Calculated properties

Compound & Space group & Case & Functional & Magnetic moment [μB/atom] \\
\hline
FeCo7 & Fm-3m & +2% biaxial strain in the (001) plane & PBEsol & 1.7 \\